Calculations on a 2D sheet of Pt₃TeS₂Se₃ (biaxial strain ε_∥ = +1%) with DFT-PBEsol yield an average nearest-neighbor distance ⟨d_NN⟩ of 2.464 Å, a geometric thickness (center to center of the outermost atoms) of 2.749 Å, a shortest S–neighbor distance in the first coordination shell of 2.406 Å and a maximum first-shell S–neighbour separation r_max of 2.406 Å.

With DFT-PBE, we obtain for TaTiSiGe (Pmmm, No. 47) (-1% biaxial strain parallel to (010)) a maximum first-shell Si–neighbour separation r_max of 3.030 Å and a (010) out-of-plane strain of 0.695 %.

Calculations on ZnMg₃O₄ (P3m1, No. 156) (-3% biaxial strain parallel to (11-20)) with DFT-PBEsol yield a directionally averaged hole effective mass (harmonic mean) of 1.081 m_0, a strain energy E_s of 9.328 meV atom⁻¹ and an average of the two in-plane principal stresses (tension taken as positive) of -3.681 GPa.

Calculations on AuAgO (Cmme, No. 67) with PBE+D4 yield a formation enthalpy of -0.03 eV per atom.

Calculations on GdNbO₄ (gadolinium niobate) (I4₁/amd, No. 141) with DFT-r2SCAN (remark: doubtful: it includes the strain energy of another functional's geometry) yield a formation enthalpy of -3.23 eV per atom.

Calculations on AlGaYN₃ (Cm, No. 8) (+0.75% [001] uniaxial strain) with DFT-PBE yield an average volume per atom of 13.1 A^3/atom.

With DFT-PBEsol, we obtain for a sheet of Hf2ZrS2Se4 (+2.25% uniaxial strain in its plane, at right angles to a shortest lattice vector) a directionally averaged hole effective mass (harmonic mean) of 0.187 m_0, a strain energy E_s of 4.143 meV atom⁻¹ and a 2D uniaxial stress σ (positive in tension) of 1.486 N/m.

Calculations on ScB₂N₃ (C2/m, No. 12) with DFT-r2SCAN (remark: doubtful: it includes the strain energy of another functional's geometry) yield a formation enthalpy of -1.09 eV per atom.